the reaction Ta(NH2)Cp(CO)* → TaCp(CO)* + NH2* on N-terminated ε-TaN(10-11) by optB88-vdW//rev-vdW-DF2 (remark: this method puts whole depositions too far uphill) => reaction energy (each species adsorbed separately) -0.67 eV